First-principles data

Si2N2O [Cmc21], +3% biaxial strain in the (001) plane / DFT (PBEsol) / energy relative to the unstrained cell 23.43 meV/atom / mean in-plane stress, positive in tension 10.66 GPa
hcp Al [P63/mmc], +3.6% shear strain between [1-100] and [0001] / hybrid DFT (HSE06) (remark: doubtful) / energy relative to the unstrained cell 1.381 meV/atom
rhombohedral ordered AlAs0.4P0.6 [R3m, #160], biaxially strained by -0.75% in the (0001) plane / r²SCAN+D4 / energy relative to the unstrained cell 1.451 meV/atom / mean in-plane stress, positive in tension -1.472 GPa
Li2HgSnSeTe3 [Cm], +2.4% uniaxial strain along [010] / DFT (r2SCAN) / energy relative to the unstrained cell 2.236 meV/atom / uniaxial stress, positive in tension 0.951 GPa
orthorhombic Ag2AsO8PSr2 [Amm2, #38], +2% uniaxial deformation along [010] / DFT (PBEsol) / energy relative to the unstrained cell 1.736 meV/atom / uniaxial stress, positive in tension 1.941 GPa
SiC [P-6m2], +0.5% uniaxial strain along [11-20] / r²SCAN+rVV10 / energy relative to the unstrained cell 0.527 meV/atom / uniaxial stress, positive in tension 2.429 GPa
trigonal As2Ca2Sr [P-3m1, #164], biaxially strained by -2.4% in the (0001) plane / PET-OMat-S (machine-learned potential) / energy relative to the unstrained cell 7.574 meV/atom / mean in-plane stress, positive in tension -1.698 GPa
C40 CrSi2 [P6222], -1% biaxial strain in the (0001) plane / DFT (PBEsol) / energy relative to the unstrained cell 3.456 meV/atom / mean in-plane stress, positive in tension -4.776 GPa
rock-salt CdS [Fm-3m, #225], (110)-plane biaxial strain: +1%, cell clamped out of plane / MACE-MPA-0 (machine-learned potential) / energy relative to the unstrained cell 2.054 meV/atom / mean in-plane stress, positive in tension 1.540 GPa
orthorhombic CGeSi [Imm2, #44], +1.5% uniaxial deformation along [100] / optB88-vdW / energy relative to the unstrained cell 2.532 meV/atom / uniaxial stress, positive in tension 3.701 GPa
monoclinic Co2NiRu2 [P2/m, #10], biaxially strained by -3% in the (001) plane / hybrid DFT (HSE06) (remark: doubtful) / energy relative to the unstrained cell 33.28 meV/atom / mean in-plane stress, positive in tension -13.99 GPa
orthorhombic Ba6Ca3MgSr2 [Imm2, #44], +1.5% uniaxial deformation along [100] / DFT (r2SCAN) / energy relative to the unstrained cell 0.602 meV/atom / uniaxial stress, positive in tension 0.238 GPa
ZrTiTe4 [P2/m], -1% uniaxial strain along [001] / rVV10 / energy relative to the unstrained cell 0.637 meV/atom / uniaxial stress, positive in tension -0.686 GPa
monoclinic NbTa4W [C2/m, #12], biaxially strained by -1.6% in the (010) plane / PET-OMAD-S (machine-learned potential) / energy relative to the unstrained cell 4.835 meV/atom / mean in-plane stress, positive in tension -2.824 GPa
orthorhombic CdCs2S2 [Ibam, #72], biaxially strained by -0.8% in the (010) plane / DFT (LDA) / energy relative to the unstrained cell 0.653 meV/atom / mean in-plane stress, positive in tension -0.406 GPa
2H-SZn, -4.5% [1-100] uniaxial strain, lateral dimensions fixed / DFT (r2SCAN) / energy relative to the unstrained cell 16.82 meV/atom / uniaxial stress, positive in tension -6.099 GPa
Y2In2S [R-3m], +2% biaxial strain in the (0001) plane / PET-MAD-S 1.6 (machine-learned potential) / energy relative to the unstrained cell 5.589 meV/atom / mean in-plane stress, positive in tension 1.622 GPa
monoclinic BiC2O3 [C2/m, #12], biaxially strained by -2.4% in the (100) plane / MACE-MPA-0+D3(BJ) (machine-learned potential) / energy relative to the unstrained cell 7.435 meV/atom / mean in-plane stress, positive in tension -3.622 GPa
rhombohedral LaFeO3 [R-3c], -3% uniaxial strain along [0001], other dimensions held / DFT (r2SCAN) (remark: doubtful) / energy relative to the unstrained cell 9.480 meV/atom
L12 CoNi3 [Pm-3m, #221], biaxially strained by +1.6% in the (001) plane / PET-OMat-S (machine-learned potential) / energy relative to the unstrained cell 3.866 meV/atom / mean in-plane stress, positive in tension 3.434 GPa
rhombohedral GaO4ScZn [R3m, #160], biaxially strained by -0.75% in the (0001) plane / SevenNet-0+D3(BJ) (machine-learned potential) / energy relative to the unstrained cell 1.121 meV/atom / mean in-plane stress, positive in tension -2.132 GPa
RbLiBr2 [Immm], -0.75% uniaxial strain along [100] / MACE-MPA-0 (machine-learned potential) / energy relative to the unstrained cell 0.133 meV/atom / uniaxial stress, positive in tension -0.171 GPa
orthorhombic MgSb2Sr2 [Cmc2_1, #36], -1.6% uniaxial deformation along [001] / DFT (PBEsol) / energy relative to the unstrained cell 0.567 meV/atom / uniaxial stress, positive in tension -0.348 GPa
rhombohedral ordered Hg0.2Zn0.8Se0.4Te0.6 [R3m, #160], +2.4% [11-20] uniaxial strain, lateral dimensions fixed / Stillinger-Weber (force field) / energy relative to the unstrained cell 4.275 meV/atom / uniaxial stress, positive in tension 2.061 GPa